Simulation summary

We ran ωB97X-D3(BJ) on the MoO2Cl2 + GeH4 → Mo(GeH3O)(OH)Cl2 addition transition state in the gas phase (singlet path) and found that its length of the H-Ge bond being cleaved is 1.91 Å, its bond order (Mayer) of the H–Ge bond undergoing cleavage is 0.36, its forming H–O bond length is 1.14 Å, its Mayer bond order of the forming H-O bond is 0.58, its forming Ge–O bond length is 2.19 Å and its Mayer bond order of the forming Ge-O bond is 0.43.